When orthorhombic perovskite rubidium niobate is calculated with HSE, the cubic unit-cell parameter at the HSE06 level is 4.023 Å, the lowest polar phonon frequency (HSE06) is -304 cm⁻¹, negative if imaginary, the HSE06 stabilization energy of the most favorable polar distortion is 170 meV per formula unit, the polarization at the double-well minimum (HSE06) is 79.3 μC/cm² and the polar-mode Z* (HSE06) is 11.97 e.